{"formula": "amorphous Al₅₀N₅₀", "case": "S atom occupying a N site (SN)", "xc": "HSE06", "remark": "this method failed its lab check in oxides; a learned potential made the glass; the carrier often lies away from the defect", "standard deviation of the (+2/+1) trap level above E_V among sites [eV]": 0.21, "standard deviation of the (+1/0) trap level above E_V among sites [eV]": 0.39, "standard deviation of the (0/-1) trap level above E_V among sites [eV]": 0.37, "standard deviation of the (+1/-1) trap level above E_V among sites [eV]": 0.32}
{"formula": "amorphous Hf₁₆.₆₇Si₁₆.₆₇O₆₆.₆₇", "case": "Re atom occupying a Hf site (ReHf)", "xc": "HSE06", "remark": "this method failed its lab check; a learned potential made the glass", "standard deviation of the (+3/+2) trap level above E_V among sites [eV]": 0.70, "standard deviation of the (+2/+1) trap level above E_V among sites [eV]": 0.55, "standard deviation of the (+1/0) trap level above E_V among sites [eV]": 0.56, "standard deviation of the (0/-1) trap level above E_V among sites [eV]": 0.28, "standard deviation of the (+2/0) trap level above E_V among sites [eV]": 0.48}
{"formula": "amorphous Zn₂₀Sn₂₀O₆₀", "case": "Zr atom occupying a Sn site (ZrSn)", "xc": "HSE06", "remark": "this method failed its lab check; a learned potential made the glass", "standard deviation of the (+1/0) trap level above E_V among sites [eV]": 0.12}
{"formula": "amorphous Te₃₃.₃₃O₆₆.₆₇", "case": "Li interstitial (Liᵢ)", "xc": "HSE06", "remark": "this method failed its lab check; a learned potential made the glass; the carrier often lies away from the defect", "standard deviation of the (+1/0) trap level above E_V among sites [eV]": 0.26}